Computed values

We ran DFT (r2SCAN) on Pd2PtSn4 [R-3m, rhombohedral] and found that its elastic stiffness constant C11 is 150 GPa, its elastic stiffness constant C12 is 102 GPa, its elastic stiffness constant C13 is 71.8 GPa, its elastic stiffness constant C33 is 187 GPa, its elastic stiffness constant C44 is 40.4 GPa and its elastic stiffness constant C14 is 1.7 GPa. When Pd3TlH [Pm-3m] is calculated with DFT (r2SCAN), the average Bader charge of Pd is -0.11 e, the average Bader charge of Tl is 0.44 e and the average Bader charge of H is -0.12 e. We ran hybrid DFT (HSE06) on Ba3Y2O6 [I4/mmm, tetragonal] and found that its calculated bandgap energy is 3.99 eV. When C16H16N2O4S [P21] is calculated with r²SCAN+rVV10, the occupation n_2p per C atom is 2.8, the barycentre of the filled part of the C 2p band referenced to the valence band edge Ev is -4.55 eV, the occupation n_1s per H atom is 0.7, the barycentre of the filled part of the H 1s band referenced to the valence band edge Ev is -5.41 eV, the occupation n_2p per O atom is 4.6 and the barycentre of the filled part of the O 2p band referenced to the valence band edge Ev is -3.23 eV. When Ba3CeCrS6 [R-3c, rhombohedral] is calculated with r²SCAN+rVV10, the conduction-band effective mass is 2.30 m0. We ran DFT (r2SCAN) on Na2Cr3NbSe8 [P2/m] and found that its average atomic basin volume of sodium from Bader analysis is 9.9 Å³, its average atomic basin volume of chromium from Bader analysis is 10.6 Å³, its average atomic basin volume of niobium from Bader analysis is 13.0 Å³ and its average atomic basin volume of selenium from Bader analysis is 32.5 Å³. When K3Y3PaS8 [R-3m] is calculated with r²SCAN+rVV10, the average atomic basin volume of potassium from Bader analysis is 21.4 Å³, the average atomic basin volume of yttrium from Bader analysis is 14.6 Å³, the average atomic basin volume of protactinium from Bader analysis is 20.0 Å³ and the average atomic basin volume of sulfur from Bader analysis is 34.4 Å³. When BaSn2Sb2 [R-3m, rhombohedral] is calculated with r²SCAN+rVV10, the imaginary part of the interband dielectric function at 0.5 eV is 2.1, the imaginary part of the interband dielectric function at 0.75 eV is 2.3, the imaginary part of the interband dielectric function at 1 eV is 3.4, the imaginary part of the interband dielectric function at 1.25 eV is 5.2, the imaginary part of the interband dielectric function at 1.5 eV is 5.9 and the imaginary part of the interband dielectric function at 2 eV is 13.